low-density amorphous InGaZnO4 (5.24 g/cm³), O atom (bonded to 1 In and 2 Ga; 3.92 Å from the defect) at interstitial H (charge +1; as a hydroxyl; nearest metals Ga at 2.4 Å, Ga at 2.5 Å, Zn at 2.9 Å, Zn at 3.1 Å and Ga at 3.2 Å)
functional: LAK on r2SCAN geometries
remark: such values missed their lab check; a learned potential made the glass
quadrupole coupling C_Q of ¹⁷O: 4.35 MHz